Computed values

According to r2SCAN, Rh$_{2}$CuAl (space group Fm$\bar{3}$m) has an unscreened free-electron (Drude) plasma energy of 6.01 eV, a lowest-energy plasmon of 19.27 eV, a −ε$_{1}$/ε$_{2}$ at 633 nm of 0.14, a total solar absorptance of an opaque surface of 37 %, a visible transmittance T$_{vis}$ at a film thickness of 10 nm of 25 % and a mean interband ε″ (800–2500 nm) of 26.